V12AlAs3 (space group Pmmm) / r2SCAN / resistivity times mean free path along worst axis 14.8 ×10⁻¹⁶ Ω m²
Ga5Ru6Ta (space group Cmmm, No. 65) / r2SCAN / resistivity times mean free path along worst axis 14.0 ×10⁻¹⁶ Ω m²
Al5PtCe (space group P4/mmm, No. 123) / r2SCAN / resistivity times mean free path along worst axis 86.7 ×10⁻¹⁶ Ω m²
TbMo6S8 (space group R-3) / r2SCAN / resistivity times mean free path along worst axis 96.9 ×10⁻¹⁶ Ω m²
Al11RhLa (space group C2/m, No. 12) / r2SCAN / resistivity times mean free path along worst axis 18.8 ×10⁻¹⁶ Ω m²
CoFe3 (space group Cmcm, No. 63) / r2SCAN / resistivity times mean free path along worst axis 12.8 ×10⁻¹⁶ Ω m² / spin polarisation of current 73 %
FeVSi (space group Pnma, No. 62) / r2SCAN / resistivity times mean free path along worst axis 33.3 ×10⁻¹⁶ Ω m²
Ir2Mg3Sr2 (space group C2/m, No. 12) / r2SCAN / resistivity times mean free path along worst axis 30.5 ×10⁻¹⁶ Ω m²
CaY4Rh5 (space group P4/mmm) / r2SCAN / resistivity times mean free path along worst axis 17.8 ×10⁻¹⁶ Ω m²
Al3Rh2NiZr3 (space group P-62m, No. 189) / r2SCAN / resistivity times mean free path along worst axis 52.5 ×10⁻¹⁶ Ω m²
Rh2Ni3Fe (space group C2/m, No. 12) / r2SCAN / resistivity times mean free path along worst axis 14.7 ×10⁻¹⁶ Ω m² / spin polarisation of current 27 %
Sr3Ir3Si2 (space group Pnma) / r2SCAN / resistivity times mean free path along worst axis 65.3 ×10⁻¹⁶ Ω m²